At the LDA (VWN) level, GaS (space group P63/mmc) (NiAs-type before relaxation) shows a density of states within about 0.2 eV of the Fermi level of 0.298 states/eV per atom and a mean Fermi velocity of 7.568 10⁵ m/s.